First-principles data

## GeHfNi [#216]
PET-OMAD-S (machine-learned potential) results
bulk elastic modulus: 146 GPa

## perovskite F3KZn
PET-OMAD-S (machine-learned potential) results
bulk elastic modulus: 77 GPa
lab value: bulk modulus = 79.97 GPa (cubic perovskite, 295 K, adiabatic, from single-crystal elastic constants, ultrasonic pulse)